Simulation summary

Compound & Symmetry & System & Functional & Remark & E − E(FM start) [meV per Cr atom] \\
\hline
RaCrS2 & #129 & spins alternating (100) planes & LDA & doubtful: it includes the strain energy of another functional's geometry & -3.39 \\
CrPt5P & #123 & spins alternating (001) planes & r2SCAN-L & doubtful: it includes the strain energy of another functional's geometry & 28.26 \\
CsCrS2 & #71 & no spin & TM & doubtful: it includes the strain energy of another functional's geometry & -159.8 \\
LaCrCl2F4 & I4/mmm & spins alternating (001) planes & PBEsol+U & doubtful: it includes the strain energy of another functional's geometry & 4.75 \\
CrPd2O6 & C2/m & no spin & LDA+U & doubtful: it includes the strain energy of another functional's geometry & 1410 \\
Cs2LiCrH6 & #164 & no spin & SOGGA & - & 1927 \\
TlCrO2Cl2 & #25 & no spin & rVV10 & - & 187.0 \\
RbCrI3 & C2/m & spins alternating (001) planes & WC & doubtful: it includes the strain energy of another functional's geometry & 12.14 \\
Cr2Ga2SeS5 & #8 & no spin & HSEsol & doubtful: it includes the strain energy of another functional's geometry & 2803 \\
CrIn2Se2S2 & #74 & spins alternating (110) planes & vdW-DF2 & doubtful: it includes the strain energy of another functional's geometry & 51.67 \\
Sr2Cr3As2O2 & #139 & no spin & vdW-DF-cx & doubtful: it includes the strain energy of another functional's geometry & 255.1 \\
Ba2Cr4As4N & Pmmm & no spin & SCAN+rVV10 & doubtful: it includes the strain energy of another functional's geometry & 661.5 \\
CrNbF6 & #123 & no spin & LDA & doubtful: it includes the strain energy of another functional's geometry & 1189 \\
PdCrSe4 & P2/m & spins alternating (100) planes & mBEEF & doubtful: it includes the strain energy of another functional's geometry & 16.94 \\
Cr2Pd3Pt5 & #6 & spins alternating (001) planes & HSE12s & doubtful & -23.48 \\
CrAl4 & I4/m & spins alternating (110) planes & HSE06 & doubtful: it includes the strain energy of another functional's geometry & -317.1 \\
YLuCr2O8 & I-4m2 & spins alternating (001) planes & OFR2 & doubtful: it includes the strain energy of another functional's geometry & 39.00 \\
Sr2CrNbO6 & C2/m & spins alternating (010) planes & r²SCAN & doubtful: it includes the strain energy of another functional's geometry & -19.39 \\
CrPt9Ag2 & P4/mmm & no spin & LDA (VWN) & doubtful: it includes the strain energy of another functional's geometry & 172.9 \\
CrIBr2 & C2 & no spin & HSE12 & doubtful: it includes the strain energy of another functional's geometry & 3575 \\
Hf2CrSi2 & #12 & no spin & MS1 & doubtful: it includes the strain energy of another functional's geometry & 159.7 \\
Sr2Cr2O5 & Pmmm & no spin & PBEsol & - & 209.7 \\
CrCdO6I & P-31c & spins alternating (0001) planes & HSE06 & doubtful: it includes the strain energy of another functional's geometry & -0.20 \\
Ag2CrSe2F & Pmmn & no spin & AM05 & doubtful: it includes the strain energy of another functional's geometry & 846.3 \\